Crystal & Symmetry & Case & Functional & Remark & Result \\
\hline
CsNa2YCl6 & R3 & - & r2SCAN+D3(BJ)-ATM & - & average volume per atom 28.9 Å³ per atom \\
MnSiO$_3$ (manganese metasilicate) & R$\bar{3}$, no. 148 & fixed MnGeO$_3$ cell & r2SCAN & - & largest local magnetic moment (spin contribution) 4.346 μB \\
BeInAlS4 & I-4 & - & MACE-MPA-0 (machine-learned potential) & - & Hill shear modulus 26.05 GPa; aggregate Young's modulus Y (VRH) 66.93 GPa; c$_{11}$ 72.66 GPa; c$_{12}$ 37.99 GPa; c$_{13}$ 43.23 GPa; c$_{33}$ 72.24 GPa \\
C$_3$Hf$_2$Zr & I4/mmm, no. 139 & - & PBEsol & - & basal-plane resistivity due to electron-phonon scattering at room temperature 15.63 micro-ohm cm; phonon-limited electrical resistivity ρ$_c$ at room temperature 15.53 micro-ohm cm; electron-phonon coupling strength λ 0.173; electronic mean free path ℓ at room temperature 22.17 nm \\
BrHN$_2$Sr$_4$ & R$\bar{3}$m, no. 166 & - & PET-OMAD-S+D3(BJ) (machine-learned potential) & - & Hill shear modulus 31.68 GPa; aggregate Young's modulus Y (VRH) 77.19 GPa; c$_{11}$ 104.5 GPa; c$_{12}$ 24.81 GPa; c$_{13}$ 24.78 GPa; c$_{33}$ 63.83 GPa \\
B20 chromium monogermanide & P2$_1$3, no. 198 & - & HSE06 & - & calculated electronic band gap 0.00 eV \\
AgInPdZn & F$\bar{4}$3m, no. 216 & - & PET-OMAD-S (machine-learned potential) & - & formation enthalpy -0.27 eV per atom \\
CdSSeSn & P$\bar{6}$m2, no. 187 & - & PBEsol & - & average volume per atom 23.3 Å³ per atom \\
Rh$_2$TaW$_3$ & Cmmm, no. 65 & - & LDA & - & D(E) averaged from about 0.2 eV below to about 0.2 eV above E$_F$ 0.571 states/eV per atom \\
Sr2RuAlO6 & Fm-3m & - & HSE12s & not the ground state & average volume per atom 11.1 Å³ per atom \\
CaMgSi (calcium magnesium silicide) & Pnma, no. 62 & - & PET-OMAD-S (machine-learned potential) & - & Hill shear modulus 39.29 GPa; aggregate Young's modulus Y (VRH) 93.47 GPa; Poisson's ratio (Hill) 0.190; longitudinal sound velocity v$_l$ (polycrystalline) 6.679 km/s; isotropic aggregate V$_S$ 4.134 km/s; Debye temperature from elastic constants 482.4 K \\
Ba2BO3Br & P-3m1 & - & PBEsol & - & K$_0$ 49 GPa \\
BaBiK & F$\bar{4}$3m, no. 216 & - & AM05 & doubtful & average ε$_∞$ 6.815; mean long-wavelength refractive index 2.611 \\
CaSe$_3$Sn$_2$ & Immm, no. 71 & [001], [010] shear strain component = +1.5% & r2SCAN & doubtful & mean long-wavelength refractive index 3.976 \\
In$_2$Mg$_2$S$_2$Se$_3$ & P$\bar{3}$m1, no. 164 & - & r2SCAN+D3(BJ) & without LO-TO splitting & highest optical phonon frequency at Γ 402 cm-1 \\
CuLi$_2$RbS$_2$ & I4/mmm, no. 139 & - & HSE06 & - & calculated electronic band gap 3.75 eV \\